First-principles data

At the DFT (r2SCAN) level, La2Pd6Ge3 [P-62m] shows an interband contribution to ε2 at 0.5 eV of 44, an interband contribution to ε2 at 0.75 eV of 41, an interband contribution to ε2 at 1 eV of 33, an interband contribution to ε2 at 1.25 eV of 26, an interband contribution to ε2 at 1.5 eV of 24 and an interband contribution to ε2 at 2 eV of 20.